formula & space group & system & method & remark & average electron effective mass [m_0] \\
\hline
C8H18N2O4 & C2/m & at 2 GPa & GLLB-SC & doubtful & 2.35 \\
orthorhombic POI$_3$ & Pmn2$_1$ & - & HSE06+D3 & doubtful & 2.69 \\